GSF configuration at 50% of the 1/6[11$\bar{2}$] slip vector on (111) in a chemically disordered fcc Cu$_{0.25}$Pd$_{0.75}$ alloy, segregation-free / RPBE on r2SCAN geometries (remark: not checked against measurements) / generalized stacking fault energy 181 mJ/m²
gas-phase dissociation GeF4(PMe3) → GeF3(PMe3) + F / PBE0-D3(BJ)//ωB97X-D3(BJ) (remark: not checked against measurements) / ΔE$_{diss}$(0 K) 5.03 eV
clean Ru(0001) surface, reaction [CH3O3S]* + Ru(tmm)(CO)3 → [CH3O3S]Ru(tmm)(CO)2* + CO (Ru(tmm)(CO)3 = tricarbonyl(trimethylenemethane)ruthenium) at a full inhibitor layer of methanesulfonic acid (bound by MeSO3H → CH3SO3* + ½ H2; 5.7 per nm²), less one molecule per cell,, surface cell area 1.57 nm² / r2SCAN+rVV10 / reacting Ru-O distance at the transition state 2.73 Å / reacting Ru-C distance at the transition state 2.84 Å
β-Si$_{3}$N$_{4}$ [P6$_{3}$/m], N interstitial, total magnetic moment 1 μB for q = -2 and 0 μB for q = -3, metastable configuration at q = -2 / r²SCAN (remark: one charge is never the lowest (negative U); an unsure charge correction; from an extrapolated curve; such values missed their lab check) / ΔE$_{rel}$ at q = -2, initial geometry q = -3 0.59 eV / mean number of phonons emitted (Huang–Rhys factor) on relaxing in charge state -2 from the charge -3 geometry 9.6
gaseous CuI, name: copper monoiodide / binary-encounter-Bethe (BEB) theory on Hartree-Fock orbitals with an ωB97M-V threshold (remark: not checked against measurements; its ionization threshold is unsure; Hartree-Fock's electronic state may differ from DFT's) / total electron ionization cross section at 10 eV 0.611 Å² / total electron ionization cross section at 12 eV 1.87 Å² / total electron ionization cross section at 15 eV 3.47 Å² / total electron ionization cross section at 20 eV 5.54 Å² / total electron ionization cross section at 30 eV 7.80 Å² / total electron ionization cross section at 50 eV 9.14 Å²
first intermediate in the aqueous cleavage of the Si-O bond of SiH-O at a corner of the cage Si4O6, whose other corners bear H (a cluster model of hydrogen silsesquioxane) by OH⁻, 3 further explicit waters, etchant at 1 mol/L, associative path; at this point: adduct / ωB97M-V/SMD//B3LYP-D4 / WBI(Si–O_leaving) 0.56 / IAO partial charge of the central Si 1.59 e / charge of the departing O atom in the intrinsic atomic orbital basis -1.03 e
the gas-phase ion-pair formation e⁻ + SiF3Cl → SiF2Cl⁺ + F⁻ + e⁻ / CCSD(T)//ωB97X-D3(BJ) (remark: not checked against measurements) / 0 K thermochemical threshold energy 12.15 eV
clean α-Al$_{2}$O$_{3}$(0001), reacted PCl3 (split into P (on O) and 3 × Cl (on Al)), adsorption density 0.73 nm⁻² / r2SCAN on r2SCAN+rVV10 geometries (remark: other products may be lower) / E$_{vac}$(with adsorbate) − E$_{vac}$(without adsorbate) 1.47 eV
OH⁺ + Ta(OH)$_{3}$ + 2e⁻ fragmentation channel of gas-phase Ta(OH)$_{4}$ under electron impact / PBE0-D3(BJ)//ωB97X-D3(BJ) (remark: not checked against measurements) / 0 K thermochemical threshold energy 17.41 eV
amorphous InGaZnO$_{4}$ (a-InGaZnO$_{4}$), O atom (bonded to 1 In and 2 Ga; 2.99 Å from the defect) at an O vacancy holding one H (charge -1; as H on metal; the missing O was bonded to 2 Ga and 1 Zn; nearest metals Ga at 1.9 Å, Zn at 2.5 Å, Ga at 2.9 Å, Ga at 3.1 Å and In at 3.6 Å) / r²SCAN (remark: not checked against measurements; a learned potential made the glass; metals trap two of the electrons, and in HSE06 such forms are almost never as stable as charge +1; includes a lasting rearrangement of the glass; without the cell's charged background, about 0.2 eV higher per unit of positive charge; with the core hole its sign may differ) / initial-state O 1s binding energy relative to the average for oxygen in the defect-free film 0.07 eV / defect-induced initial-state shift in the O 1s binding energy of the same atom 0.17 eV
trimethylsilylated α-cristobalite SiO$_{2}$(101) with 2.4 OSiMe3 and 2.4 OH per nm², etch step (*O)Si(CH3)3 + FNO(g) → (*O)SiF(CH3)2 + CH3(NO)(g) (FNO replacing CH3), 1.63 nm² supercell / HSE06-D3(BJ)//r2SCAN+rVV10 (remark: not checked against measurements; a structure isn't fully relaxed) / energy of reaction from the isolated reactants to the adsorbed products, without desorption -2.37 eV
In-Zn-O in the amorphous phase (In:Zn at. ratio 1:5), O atom (bonded to 5 Zn; to 1 In and 3 Zn without the defect; 2.54 Å from the defect) at interstitial H (charge -1; as H on metal; nearest metals Zn at 1.7 Å, Zn at 1.9 Å, In at 2.5 Å, Zn at 2.6 Å and Zn at 2.7 Å) / r²SCAN (remark: such values missed their lab check; a learned potential made the glass; usually not the lowest form at this charge; the sign means little, as η is near 1) / ¹⁷O quadrupole coupling constant (C_Q) -1.08 MHz / electric-field-gradient (EFG) asymmetry η 0.98